At the PW91 level, PdNi [R-3m] shows a density of states within about 0.2 eV of the Fermi energy of 1.484 states/eV per atom, a ⟨vF⟩ of 3.054 10⁵ m/s, an electron spin polarization in an energy window around EF of -75.09 % and a largest local spin magnetic moment μ_spin of 0.823 Bohr magnetons.
At the DFT-PBE level, CrRe2 [P-3m1] shows a density of states within about 0.2 eV of the Fermi energy of 1.063 states/eV per atom and a ⟨vF⟩ of 4.238 10⁵ m/s.
According to DFT-PBEsol, A15 BiNb3 (remark: doubtful) has a density of states within about 0.2 eV of the Fermi energy of 0.420 states/eV per atom.
At the DFT (LDA) level, Rh4PAs [R-3m] shows a density of states within about 0.2 eV of the Fermi energy of 0.336 states/eV per atom.
According to DFT-PBE, B2 CdAu (+2.4% biaxial strain in the (001) plane, other dimensions held) has a density of states within about 0.2 eV of the Fermi energy of 0.263 states/eV per atom, a ⟨vF⟩ of 14.75 10⁵ m/s, an elastic strain energy of 12.04 meV/atom and an average in-plane stress (tensile positive) of 3.956 GPa.
According to DFT-r2SCAN, CuCoNb6 [Pm-3] (-1.6% uniaxial strain along [001]) has a density of states within about 0.2 eV of the Fermi energy of 0.864 states/eV per atom, an elastic strain energy of 4.473 meV/atom and a uniaxial tensile stress (negative in compression) of -5.430 GPa.
At the r²SCAN+rVV10 level, CuSe [P4/nmm] (+1.6% uniaxial strain along [110]) shows a density of states within about 0.2 eV of the Fermi energy of 0.692 states/eV per atom, a ⟨vF⟩ of 4.553 10⁵ m/s, an elastic strain energy of 0.819 meV/atom and a uniaxial tensile stress (negative in compression) of 0.942 GPa.
According to DFT-PBEsol, CuFeSr2O6 [Fm-3m] (-1.2% uniaxial strain along [111]) has a density of states within about 0.2 eV of the Fermi energy of 0.423 states/eV per atom, an electron spin polarization in an energy window around EF of -36.12 %, a largest local spin magnetic moment μ_spin of 2.302 Bohr magnetons and an elastic strain energy of 1.172 meV/atom.